## baddeleyite-type HfO₂, barium–strontium defect pair (Ba_Hf–Sr_Hf)
PBE0 results
pairing energy ((Ba_Hf-Sr_Hf)[4-] formed from Ba_Hf[2-] + Sr_Hf[2-], energy released on pairing): -0.41 eV